Calculated properties

| Compound | Symmetry | System | Functional | Remark | Result |
|---|---|---|---|---|---|
| tungsten dinitride | R-3m | - | PBEsol | - | electronic DOS in a window of about ±0.2 eV centered on the Fermi energy 0.318 states/eV per atom; mean magnitude of the group velocity on the Fermi surface 5.558 10⁵ m/s; VRH shear modulus G 76.79 GPa; Hill-averaged Young's modulus 214.2 GPa; single-crystal elastic constant C11 415.9 GPa; single-crystal elastic constant C12 301.9 GPa |
| W2Co3Ni3 | R32 | +0.75% biaxial strain in the (0001) plane | r2SCAN | - | cell volume per atom 11.7 Å^3/atom |
| Mg₄CoSTe₄ | I-4 | - | AM05 | - | net magnetic moment μ 0.30 μ_B/atom |
| MgZn₂S₃ | I-4m2 | - | PBEsol | - | lowest ω_opt(Γ) (< 0 if imaginary) 77.26 cm^-1; ε_∞ (isotropic average) 5.341; zero-frequency electronic refractive index (directional average) 2.311; refractive index difference n_e − n_o -0.035 |
| Hf2ScN | R3m | - | PBEsol | - | electronic DOS in a window of about ±0.2 eV centered on the Fermi energy 0.822 states/eV per atom; mean magnitude of the group velocity on the Fermi surface 2.296 10⁵ m/s |
| cesium hexachlorostannate | I4/mmm | started as P4/mnc | vdW-DF-cx | doubtful: it includes the strain energy of another functional's geometry | heat of formation -1.73 eV/atom |
| Ni₆IrCo | P4/mmm | - | PBEsol+DMFT | - | largest persistent d-electron local moment in the paramagnet 1.468 μ_B; maximum equal-time d-shell moment 1.806 μ_B; effective mass enhancement 2.578 |
| Rh₂NiAl₄ | R-3m | - | r2SCAN | - | unit-cell edge length a 4.142 Å; c-axis length 20.00 Å; density 6.244 g/cm^3; ⟨d_NN⟩ 2.496 Å; shortest bond length from Al to its first coordination sphere 2.460 Å; maximum distance from Al to its first-shell neighbors 3.088 Å |